Q: What does hybrid DFT (HSE06) give for orthorhombic K4EuP2S8 (space group Ibam)?
A: The calculated lowest direct bandgap is 2.65 eV.

Task: estimate the DFT (r2SCAN) result for MnNiIr2 (space group I4/mmm).
Answer: modulus of the Mn atomic spin moment with SO coupling 3.34 μ_B and modulus of the Ni atomic spin moment with SO coupling 0.61 μ_B

Task: estimate the r2SCAN+rVV10 result for rhombohedral KAg3VTe4 (space group R3m).
Answer: formation energy -0.36 eV atom⁻¹

Task: estimate the DFT (r2SCAN) result for orthorhombic Zr2RhGe (space group Pmc21).
Answer: Drude plasma frequency 2.61 eV, root-mean-square Fermi velocity 2.35 ×10⁵ m/s, ρλ 20.2 ×10⁻¹⁶ Ω m², minimum plasma frequency 1.90 eV, max. plasma freq. 3.11 eV and ρλ along the most favorable axis 15.5 ×10⁻¹⁶ Ω m²